{"formula": "Nb grown pseudomorphically on Au(111)", "xc": "r2SCAN+rVV10", "smaller principal misfit strain relative to its own bcc (110) plane (tensile positive) [%]": -12.0, "higher principal coherency strain in the film, against its own bcc (110) (positive if tensile) [%]": 7.8, "film strain from lattice misfit, fcc (111) at the same volume per atom as the unstrained state (positive for tension) [%]": -1.2}